First-principles data

## reaction Zr(CH3O)(MeCp)2(CH3)(g) + 5/2 [AlI3]2(g) + 9/2 H2(g) → ZrAl3(s) + Al(MeCp)(g) + Al(CH3)I2(g) + cyclo[C(CH2)CHCHCHCH](g) + CO(g) + 13 HI(g)
r²SCAN+rVV10//rev-vdW-DF2 results
remark: this method missed its lab check, putting depositions too far uphill
electronic reaction energy: 21.11 eV
reaction free energy with each gas at 1 bar (200 °C): 13.60 eV
reaction free energy with each gas at 1 bar (300 °C): 12.25 eV
reaction free energy with each gas at 1 bar (400 °C): 10.92 eV

## the reaction Ti(N(CH3)2)3Cp(g) + 4 Al(CH3)3(g) + 9/2 H2(g) → Al3Ti(s) + AlCp(g) + 3 HCN(g) + 15 CH4(g)
r²SCAN+rVV10//rev-vdW-DF2 results
remark: this method missed its lab check, putting depositions too far uphill
electronic reaction energy: -2.64 eV
reaction free energy with each gas at 1 bar (200 °C): -7.60 eV
reaction free energy with each gas at 1 bar (300 °C): -8.68 eV
reaction free energy with each gas at 1 bar (400 °C): -9.70 eV

## the reaction ZrCp2Cl2(g) + 2 SiH4(g) → ZrSi2(s) + 2 CpH(g) + 2 H2(g) + 2 HCl(g)
optB88-vdW//rev-vdW-DF2 results
remark: this method missed its lab check, putting depositions too far uphill
electronic reaction energy: 3.52 eV
reaction free energy with each gas at 1 bar (200 °C): 1.60 eV
reaction free energy with each gas at 1 bar (300 °C): 1.21 eV
reaction free energy with each gas at 1 bar (400 °C): 0.82 eV

## the reaction 1.362 W(s) + HCHO(g) → 0.02128 W17O47(s) + WC(s) + H2(g)
rev-vdW-DF2 results
remark: not checked against measurements
electronic reaction energy: -2.45 eV
reaction free energy with each gas at 1 bar (200 °C): -2.29 eV
reaction free energy with each gas at 1 bar (300 °C): -2.23 eV
reaction free energy with each gas at 1 bar (400 °C): -2.17 eV

## reaction Mo(C6H6)2(g) + 2 SiH2I2(g) → MoSi2(s) + 6 C2H2(g) + 2 H2(g) + 4 I(g)
r²SCAN+rVV10//rev-vdW-DF2 results
remark: this method missed its lab check, putting depositions too far uphill
electronic reaction energy: 18.80 eV
reaction free energy with each gas at 1 bar (200 °C): 12.20 eV
reaction free energy with each gas at 1 bar (300 °C): 10.94 eV
reaction free energy with each gas at 1 bar (400 °C): 9.67 eV

## the reaction 1/2 [ScCl3]2(g) + 5/4 Si2H6(g) → ScSi(s) + 3/2 SiCl2(g) + 15/4 H2(g)
rev-vdW-DF2 results
remark: this method missed its lab check, putting depositions too far uphill
electronic reaction energy: 2.95 eV
reaction free energy with each gas at 1 bar (200 °C): 0.86 eV
reaction free energy with each gas at 1 bar (300 °C): 0.47 eV
reaction free energy with each gas at 1 bar (400 °C): 0.08 eV

## reaction 22/5 Ti5Si3(s) + Si2H6(g) → 19/5 Ti5Si4(s) + 3 TiH2(s)
optB88-vdW//rev-vdW-DF2 results
remark: not checked against measurements
electronic reaction energy: -5.20 eV
reaction free energy with each gas at 1 bar (200 °C): -3.79 eV
reaction free energy with each gas at 1 bar (300 °C): -3.52 eV
reaction free energy with each gas at 1 bar (400 °C): -3.24 eV

## reaction Ru(acac)2(CO)2(g) + 2 SiH4(g) → Ru(s) + 2 SiH3OC(CH3)(CHC(CH3)(O))(g) + CHCOH(g) + 1/2 O2(g), acac: acetylacetonate
rev-vdW-DF2 results
remark: this method missed its lab check, putting depositions too far uphill
electronic reaction energy: 3.81 eV
reaction free energy with each gas at 1 bar (200 °C): 3.27 eV
reaction free energy with each gas at 1 bar (300 °C): 3.14 eV
reaction free energy with each gas at 1 bar (400 °C): 3.00 eV